[HSE06 on r²SCAN geometries] amorphous In-Ga-Zn oxide (In:Ga:Zn = 2:1:2), Zn atom (bonded to 4 O; 3.85 Å from the defect) at an O vacancy holding one H (charge +1; as H on metal; the missing O was bonded to 2 In and 1 Zn; nearest metals In at 2.0 Å, Zn at 2.1 Å, In at 2.1 Å, Zn at 2.9 Å and Ga at 3.6 Å) (remark: such values missed their lab check; a learned potential made the glass): ⁶⁷Zn quadrupolar coupling constant C_Q = -19.2 MHz
[PBEsol] β-Si3N4(0001) with 6.0 NH2 and 6.0 NH per nm², band of the symmetric N-H stretch of weakly hydrogen-bonded NH2 bonded to Si (3 modes per cell) at the reacting site before the step N-H* + Mo(NtBu)2(NMe2)2 → N-Mo(NtBu)2(NMe2)* + HNMe2, 1.5 nm² cell: average interatomic distance in the bonds that stretch = 1.023 Å
[RPBE] Bi cluster with 4 atoms on Rh(111), no reaction with the surface (remark: the same calculation in r2SCAN+rVV10 missed its lab check; a larger cell may hold a lower, longer shape): heaped or upright form energy, taken relative to the flat-lying form = 2.92 eV
[r2SCAN] hydrogen–oxygen-vacancy complex in the vicinity of the Si(001)–Si4O5N2 interface, 4.7 Å from interface 1 on the amorphous Si4O5N2 side (remark: one site in one model; shallow levels aren't counted): thermodynamically stable charge state with the Fermi level at the Si valence band maximum = 1 e, equilibrium charge state at EF = EC in Si = 0.00 e
[r²SCAN on r²SCAN+rVV10 geometries] W(110) with one threefold-site O atom per two top-layer W atoms (2×1 periodicity), Si atom (in C3H9Si; bonded to 3 C, and to O of the surface) of the adsorbed product of the step SiMe3(NMe2) → SiMe3* + NMe2*, at a coverage of 0.88/nm² (remark: the product may have lower forms): atoms-in-molecules (AIM) charge on Si in the ground state = 2.88 e, net Bader charge of the core-ionized silicon atom, core-hole charge included = 2.17 e, increase in the adsorbate's Bader electron population with the core hole (an overestimate of the charge transfer) = 0.47
[LDA on r²SCAN+rVV10 geometries] a shorted capacitor of tetragonal (P4mm) BaTiO3 (001) between Pt(001) electrodes, 17 cation planes thick, ending in BaO, fcc Pt strained to fit the film, abrupt single-domain model, with Sr in place of all the outermost cations at its top interface, polarized toward the top interface (remark: the same calculation in HSE06 missed its lab check): n-type SBH (polarization away from the interface) = 0.50 eV, Φn (P pointing toward the interface) = 0.33 eV, hole barrier height for polarization directed away from the interface = 1.27 eV, Φp (P pointing toward the interface) = 1.44 eV
[PBE0-D3(BJ)//ωB97X-D3(BJ)] gas-phase dissociation YCp2(SiH3) → YCp2 + SiH3 (remark: not checked against measurements): bond cleavage energy at 0 K = 2.78 eV
[ωB97X-D3(BJ)] intermediate along the protonolysis pathway IrF6(g) + PH3(g) → Ir(PH2)F5(g) + HF(g), S = 3/2, reacting bonds limited to Ir-F (old) and H-F (new): Ir-F internuclear distance for the bond broken in going from reactants to products = 2.09 Å, MBO of the Ir–F bond that breaks in the reaction = 0.36, H-P internuclear distance for the bond broken in going from reactants to products = 1.94 Å, MBO of the H–P bond that breaks in the reaction = 0.30, separation of the iridium and phosphorus atoms between which the reaction forms a bond = 4.03 Å, Ir–P Mayer BO (bond made in the reaction) = 0.00
[HSE06] an N dangling bond (backed by two Ga and one Al) with added F near the interface of Si3N4 on the polar faces of Al0.25Ga0.75N, 1.1 Å into the Al0.25Ga0.75N from interface 2, the N face, (000-1), of Al0.25Ga0.75N against Si3N4 (remark: one site in one model): net spin magnetic moment in charge state 0 = 0.00 μ_B, shortest bond length of the F atom, to N, charge state 0 = 1.435 Å, intrinsic atomic orbital (IAO) partial charge of F in charge state 0 = -0.21 e
[harmonic transition-state theory on r²SCAN+rVV10//rev-vdW-DF2] reaction ScCp2Cl* + Si* → ScCp2* + SiCl* on Sc/Si-terminated ScSi(010) (axes c < a < b) (remark: the same calculation in rev-vdW-DF2 missed its lab check on barriers; a bond is so stretched that an adsorbate may be little more than its pieces; no saddle, and the path may rise further): 300 °C reverse rate constant per site at unit coverages, log10(k/s⁻¹) = -0.3
[r²SCAN molecular dynamics] Cl-terminated Si(100)-(2×1) (one Cl per dimer atom), recoil ejection of SiCl from the surface, single MD trajectory, SiCl launched as one body with 9.442 eV at 25° to the outward normal in a random unobstructed azimuth, anchored by 3 Si-Si bonds, Si 1.94 Å under the highest atom, 1.18 nm² cell, 0 K: outward normal displacement Δz of SiCl at 11.48 fs = 0.54 Å, outward normal displacement Δz of SiCl at 24.11 fs = 1.06 Å, outward normal displacement Δz of SiCl at 39.02 fs = 1.54 Å, outward normal displacement Δz of SiCl at 58.67 fs = 2.03 Å, outward normal displacement Δz of SiCl at 83.4 fs = 2.54 Å, outward normal displacement Δz of SiCl at 111.89 fs = 3.03 Å
[HSE06 on r²SCAN geometries] amorphous GaZnO_x (Ga/Zn = 5/1), O atom (bonded to 1 Ga and 2 Zn; 3.83 Å from the defect) at an O vacancy with two H 2.7 and 4.2 Å away (charge +2; as one H on metal and a hydroxyl; the missing O was bonded to 3 Ga; the metals nearest to the vacant site are Ga at 2.0 Å, Ga at 2.1 Å, Ga at 2.4 Å, Ga at 2.8 Å and Ga at 3.4 Å) (remark: such values missed their lab check; a learned potential made the glass): ¹⁷O quadrupolar coupling constant C_Q = 4.87 MHz